## non-crystalline Ga-Zn oxide of metal composition Ga:Zn = 2:1, O atom (of a hydroxyl; neighbours Ga at 1.92 Å (which has 4 O), Zn at 2.04 Å (4 O), Zn at 2.43 Å (5 O); H at 0.992 Å; 0.99 Å from the defect) at interstitial H (charge -1; as a hydroxyl; nearest metals Zn at 2.3 Å, Ga at 2.4 Å, Ga at 2.5 Å, Ga at 2.7 Å and Ga at 2.8 Å)
HSE06 on r2SCAN geometries results
remark: such values missed their lab check; a learned potential made the glass; metals trap two of the electrons; includes a lasting rearrangement of the glass
¹⁷O C_Q: 6.03 MHz
EFG tensor asymmetry: 0.41

## amorphous In-Zn oxide (In:Zn = 2:1), O atom (bonded to 2 In and 2 Zn; 3.34 Å from the defect) at interstitial H (charge -1; as H on metal; nearest metals In at 2.0 Å, In at 2.1 Å, In at 2.8 Å, In at 3.0 Å and Zn at 3.0 Å)
LAK on r2SCAN geometries results
remark: such values missed their lab check; a learned potential made the glass; usually not the lowest form at this charge; includes a lasting rearrangement of the glass
¹⁷O C_Q: 1.73 MHz

## amorphous InGaZnO_x (In/Ga/Zn molar ratio 5/1/3), O atom (neighbours Zn at 1.93 Å (which has 3 O), Zn at 2.05 Å (5 O), Ga at 2.06 Å (5 O), In at 2.19 Å (5 O); 2.49 Å from the defect) at an O vacancy holding one H (charge +1; as H on metal; the missing O was bonded to 1 In, 1 Ga and 1 Zn; nearest metals Ga at 1.7 Å, Zn at 1.8 Å, In at 2.3 Å, Zn at 3.4 Å and In at 3.5 Å)
LAK on r2SCAN geometries results
remark: such values missed their lab check; a learned potential made the glass
¹⁷O C_Q: 2.34 MHz
EFG tensor asymmetry: 0.48

## amorphous In-Ga-Zn oxide (In:Ga:Zn = 4:1:1), O atom (bonded to 2 In and 2 Ga; 2.82 Å from the defect) at interstitial H (charge -1; as H on metal; nearest metals Zn at 1.8 Å, In at 1.8 Å, Zn at 3.2 Å, Ga at 3.4 Å and Ga at 3.7 Å)
LAK on r2SCAN geometries results
remark: such values missed their lab check; a learned potential made the glass; usually not the lowest form at this charge; includes a lasting rearrangement of the glass
¹⁷O C_Q: -3.60 MHz

## non-crystalline In-Zn oxide of metal composition In:Zn = 1:1, O atom (bonded to 3 In and 1 Zn; 3.03 Å from the defect) at an O vacancy (charge 0; the missing O was bonded to 2 In and 2 Zn; nearest metals In at 1.7 Å, In at 2.0 Å, Zn at 2.1 Å, Zn at 2.5 Å and In at 3.6 Å)
LAK on r2SCAN geometries results
remark: such values missed their lab check; a learned potential made the glass
¹⁷O C_Q: 2.20 MHz

## amorphous In-Ga oxide (In:Ga = 1:2), O atom (bonded to 2 In and 1 Ga; 3.49 Å from the defect) at an O vacancy holding two H (charge 0; as two H on metals; the missing O was bonded to 2 Ga; nearest metals Ga at 1.7 Å, Ga at 1.9 Å, Ga at 2.6 Å, In at 3.4 Å and In at 3.5 Å)
HSE06 on r2SCAN geometries results
remark: such values missed their lab check; a learned potential made the glass; includes a lasting rearrangement of the glass
¹⁷O C_Q: 3.96 MHz

## amorphous In-Ga-Zn oxide (In:Ga:Zn = 2:3:1), O atom (bonded to 3 In and 1 Ga at 1.99 to 2.30 Å), defect-free, quenched sample 5
LAK on r2SCAN geometries results
remark: such values missed their lab check; a learned potential made the glass; the sign means little, as η is near 1
¹⁷O C_Q: 1.95 MHz

## amorphous InGaZnO_x (In/Ga/Zn molar ratio 1/3/6), O atom (neighbours Zn at 1.85 Å (which has 3 O), Ga at 1.96 Å (5 O), Zn at 1.98 Å (4 O), Zn at 2.10 Å (4 O); 3.27 Å from the defect) at an O vacancy (charge 0; the missing O was bonded to 4 Zn; nearest metals Zn at 1.6 Å, Zn at 1.8 Å, Zn at 1.9 Å, Zn at 2.6 Å and Ga at 3.5 Å)
HSE06 on r2SCAN geometries results
remark: such values missed their lab check; a learned potential made the glass; the sign means little, as η is near 1
¹⁷O C_Q: 1.54 MHz
EFG tensor asymmetry: 0.71

## non-crystalline Ga-Zn oxide of metal composition Ga:Zn = 1:5, O atom (bonded to 1 Ga and 3 Zn; 3.69 Å from the defect) at interstitial H (charge -1; as a hydroxyl; nearest metals Ga at 2.2 Å, Ga at 2.5 Å, Zn at 2.6 Å, Zn at 2.6 Å and Zn at 2.9 Å)
r2SCAN meta-GGA results
remark: such values missed their lab check; a learned potential made the glass; it may ionize in a larger cell; metals trap two of the electrons, and in HSE06 such forms are almost never as stable as charge +1
¹⁷O C_Q: 3.49 MHz
EFG tensor asymmetry: 0.32

## non-crystalline Ga-Zn oxide of metal composition Ga:Zn = 1:2, O atom (bonded to 3 Ga; 3.01 Å from the defect) at an O vacancy (charge 0; the missing O was bonded to 1 Ga and 2 Zn; nearest metals Zn at 1.3 Å, Ga at 1.6 Å, Zn at 1.7 Å, Zn at 3.4 Å and Ga at 3.5 Å)
HSE06 on r2SCAN geometries results
remark: such values missed their lab check; a learned potential made the glass
¹⁷O C_Q: 6.04 MHz

## non-crystalline Ga-Zn oxide of metal composition Ga:Zn = 5:1, O atom (bonded to 2 Ga and 1 Zn; 3.47 Å from the defect) at interstitial H (charge +1; as a hydroxyl; nearest metals Ga at 2.4 Å, Ga at 2.4 Å, Ga at 2.6 Å, Zn at 2.7 Å and Zn at 3.1 Å)
LAK on r2SCAN geometries results
remark: such values missed their lab check; a learned potential made the glass
¹⁷O C_Q: 4.96 MHz

## amorphous In-Ga oxide (In:Ga = 3:1), O atom (bonded to 3 In and 1 Ga; 3.37 Å from the defect) at an O vacancy holding one H (charge +1; as H on metal; the missing O was bonded to 3 In and 1 Ga; nearest metals Ga at 1.8 Å, In at 2.2 Å, In at 2.3 Å, In at 2.8 Å and Ga at 3.4 Å)
HSE06 on r2SCAN geometries results
remark: such values missed their lab check; a learned potential made the glass
¹⁷O C_Q: -3.29 MHz